Task: estimate the LAK on r2SCAN geometries result for an O atom (neighbours Ga at 2.03 Å (which has 5 O), Zn at 2.06 Å (4 O), In at 2.09 Å (5 O), In at 2.32 Å (6 O); 2.78 Å from the defect) at an O vacancy holding one H (charge +1; as H on metal; the missing O was bonded to 1 In, 1 Ga and 2 Zn; nearest metals Ga at 1.9 Å, In at 2.3 Å, Zn at 2.6 Å, Zn at 3.1 Å and In at 3.6 Å) in amorphous InGaZnO4 (remark: such values missed their lab check; a learned potential made the glass; includes a lasting rearrangement of the glass).
Answer: quadrupole coupling C_Q of ¹⁷O -2.21 MHz and field-gradient asymmetry η 0.48